r2SCAN+rVV10 gives Al0.75Sc0.25N in the NaCl (B1) structure containing 8.33% calcium and 8.33% titanium on the metal sites (stress-free, one quasi-random Al28Sc12Ti4Ca4N48 cell) a Ti effective coordination number of 5.7, a d_mean(Ti), bond length of 2.076 angstrom, a N effective coordination number of 5.5 and a d_mean(N), bond length of 2.097 angstrom.